DFT results

orthorhombic Ti3N [#65] | optPBE-vdW | formation energy from the elements -1.02 eV atom⁻¹
trigonal Ga3AuSc2 [#156] | r2SCAN | formation energy from the elements -0.75 eV atom⁻¹
rhombohedral Cd5Mg2Se7 [#160] | MACE-MPA-0+D3(BJ) (machine-learned potential) | formation energy from the elements -0.77 eV atom⁻¹
trigonal Al4In2N3As3 [#156] | r2SCAN | formation energy from the elements -0.40 eV atom⁻¹
rhombohedral Sr3BaO3 [#160] | TM | formation energy from the elements -2.18 eV atom⁻¹
monoclinic GaAl3GeAs2Se [#8] | LDA (remark: doubtful: it includes the strain energy of another functional's geometry) | formation energy from the elements -0.37 eV atom⁻¹
cubic BiHgMgLi [#216] | SCAN+rVV10 | formation energy from the elements -0.41 eV atom⁻¹
Ag2HgGeS4 [I-42m] | vdW-DF | formation energy from the elements -0.42 eV atom⁻¹